Simulation summary

Within PBEsol, O₃Y₂Zr in I4/mmm (remark: doubtful) is found to have a N(E) within ~0.2 eV of EF of 0.399 states/eV per atom.
Within LDA, dicobalt nitride in Pnnm (under +1.8% shear between [010] and [100]) is found to have a N(E) within ~0.2 eV of EF of 0.863 states/eV per atom.
Within HSE06, B19′ NiTi is found to have a N(E) within ~0.2 eV of EF of 0.261 states/eV per atom and a mean carrier speed at the Fermi energy of 4.133 10⁵ m/s.
BiHfZn in I4/mmm was studied in optB88-vdW, where its N(E) within ~0.2 eV of EF equals 0.466 states/eV per atom.